First-principles data

- Ba2ZrTaO6(110) slab (Fm-3m, no. 225), terminated by half a layer of O over Ba2ZrTaO2: DFT-r2SCAN shift of the outer O atoms toward the vacuum, relative to the slab midplane -0.25 Å
- CoRu7 (P-6m2, no. 187), dilute solid solution of hafnium: DFT-r2SCAN (remark: it replaces Ru; with a chemical potential of 0.0 eV for the replaced atom) solution energy relative to the elemental solute -0.97 eV
- In2AlN3(310) slab (Cmc2_1, no. 36), terminated by N over In: DFT-r2SCAN shift of the outer N atoms toward the vacuum, relative to the slab midplane 0.02 Å
- clinopyroxene magnesium metagermanate(110) slab (C2/c, no. 15), terminated by O over Mg: DFT-r2SCAN surface formation energy 1.0 J/m²
- Sr3B6O11F2 (P2_1, no. 4), vacant fluorine site (Va_{F}), site 2a at 0.34 0.44 0.9, in the growth that favours it most: r2SCAN with HSE06 band edges (remark: further charges may be stable) formation energy with the Fermi level at midgap 0.22 eV
- tetragonal barium metatitanate(100) slab (P4mm, no. 99), terminated by TiO2 over BaO, from the bulk band edges: DFT-r2SCAN CBM depth below vacuum 4.4 eV; vs observed: BaTiO3 (P4mm): electron affinity = 3.82 eV
- CsH3P2O6(110) slab (P-1, no. 2), terminated by H over O, from the bulk band edges: DFT-r2SCAN valence band maximum below the vacuum level 6.1 eV
- CsSH (cesium hydrogen sulfide) (I4/m, no. 87), (101) slab, terminated by Cs over CsS2H: r2SCAN+rVV10 surface formation energy 0.3 J/m²
- ScInTe3 (Cmc2_1, no. 36), vacant tellurium site (Va_{Te}), site 4a at 0 0.06 0.75, in the growth that favours it most: r2SCAN+rVV10 with HSE06 band edges (remark: further charges may be stable) formation energy at the VBM for charge state +2 1.44 eV, formation energy at the VBM for charge state +1 2.32 eV, formation energy at the VBM for charge state 0 1.52 eV
- CaAg0.75Pt0.25Sb (Pnma), random alloy: DFT-r2SCAN formation energy from the elements -0.8 eV/atom
- 2H-tungsten(IV) selenide, chlorine–vacancy defect pair (Cl_{Se}–Va_{Se}): DFT-HSE06 (remark: shallow levels aren't counted) upper limit of the stable charge-state range 1 e, lowest stable charge state q_min -1 e
- rock salt strontium monoselenide, nitrogen atom occupying a selenium lattice site (N_{Se}): r2SCAN+rVV10 with HSE06 band edges (+2/+1) charge transition level above the VBM 0.33 eV, (+2/+1) charge transition level below the CBM 2.74 eV, (+1/0) charge transition level above the VBM 0.48 eV, (+1/0) charge transition level below the CBM 2.58 eV, (0/-1) charge transition level above the VBM 1.42 eV, (0/-1) charge transition level below the CBM 1.64 eV
- chalcopyrite AgGaS2 (I-42d), N on S's site, in the growth that favours it most: r2SCAN with HSE06 band edges formation energy at the VBM for charge state +2 3.47 eV, formation energy at the VBM for charge state +1 3.62 eV, formation energy at the VBM for charge state 0 2.81 eV, formation energy at the VBM for charge state -1 3.52 eV
- SrAu2O4(110) slab (I4_1/a, no. 88), terminated by half a layer of Au over O: DFT-r2SCAN surface formation energy 1.4 J/m²
- Zr3IrS(100) slab (Cmcm, no. 63), terminated by Zr3IrS over Zr3IrS: DFT-r2SCAN shift of the outer Ir atoms toward the vacuum, relative to the slab midplane -0.04 Å, shift of the outer S atoms toward the vacuum, relative to the slab midplane 0.19 Å
- Ca5Ga6O14 (Cmc21), Ca on Ga's site, site 8b at 0.24 0.1 0.27, in the growth that favours it most: r2SCAN with HSE06 band edges (remark: further charges may be stable) formation energy with the Fermi level at midgap 1.67 eV